DFT results

HfZrTi2S8 (space group Cmm2, no. 35), under biaxial strain of +2% in the (001) plane by DFT-PBE (remark: doubtful) → electron effective mass 0.42 m_e
YLuO3 (space group Pm-3m, no. 221) by DFT-PBE → electron effective mass 0.58 m_e
VCl2 (space group C2/m, no. 12), under biaxial strain of -2% in the (001) plane by PBE+D3(BJ) (remark: doubtful) → electron effective mass 1.55 m_e
SnSi2C3 (space group P63mc, no. 186) by DFT (LDA) → electron effective mass 0.66 m_e
Mo2S3Te (space group Imm2, no. 44), uniaxially strained by +1.6% along [100] by PBE+D3(BJ) → electron effective mass 0.62 m_e
NaH4BO4 (space group P21/c) by PBE+D3(BJ) → electron effective mass 0.55 m_e
Mg3Zn5O8 (space group P3m1, no. 156) by PW91 → electron effective mass 0.24 m_e
MgZnSn2O6 (space group R3, no. 146) by r2SCAN+rVV10 → electron effective mass 0.27 m_e
8H-ZnS, biaxially strained by -3% in the (0001) plane, cell otherwise fixed by DFT (LDA) → electron effective mass 0.18 m_e; vs measured: unstrained ZnS (phase not stated): electron mass = 0.27 m_e (300 K, zincblende and wurtzite not distinguished)
Ge4S2SeTe (space group Pm), +2% biaxial strain in the (001) plane by rSCAN → electron effective mass 0.25 m_e
orthorhombic CrVO4 (space group Cmcm, no. 63) by DFT-PBEsol (remark: not the ground state) → electron effective mass 0.96 m_e
Ba2SnTiO6 (space group P4mm), +1.5% shear strain between [001] and [100] by DFT-PBEsol → electron effective mass 0.51 m_e
SrPb2Zr2Nb2O12 (space group R-3m, no. 166), constrained to the Ba2SrZr2Nb2O12 lattice by DFT-PBE → electron effective mass 0.55 m_e
In5Al3N8 (space group C2/m, no. 12), biaxially strained by +1% in the (010) plane, cell otherwise fixed by SCAN → electron effective mass 0.15 m_e
Mg2ZnO3 (space group Immm, no. 71), biaxially strained by +4.5% in the (001) plane, cell otherwise fixed by DFT-PBE → electron effective mass 0.27 m_e
WMoTe4 (space group P-6m2, no. 187), under biaxial strain of -1.5% in the (0001) plane by optB88-vdW → electron effective mass 0.44 m_e
Mg2BeZnTe4 (space group R3m, no. 160) by DFT-PBE → electron effective mass 0.14 m_e
B2NP (space group Amm2, no. 38) by DFT (LDA) → electron effective mass 0.44 m_e
M'-type YTaO4, biaxially strained by +1% in the (100) plane, cell otherwise fixed by TPSS (remark: doubtful: the k-points may have missed a band edge, or a crossing of bands) → electron effective mass 1.71 m_e
MgGeN2 (space group R-3m, no. 166) by DFT-PBE → electron effective mass 0.40 m_e
Pb2ZrSnO6 (space group P4/mmm, no. 123) by mBJ → electron effective mass 0.33 m_e
LuAl3N4 (space group P3m1) by DFT (r2SCAN) (remark: doubtful) → electron effective mass 0.94 m_e
Cu2GaBS4 (space group I-4, no. 82) by revPBE+D3(BJ) (remark: doubtful) → electron effective mass 0.26 m_e
ZrSi2O6 (space group C222, no. 21), sheared by +1.5% between the [001] and [100] axes by DFT-PBE → electron effective mass 0.64 m_e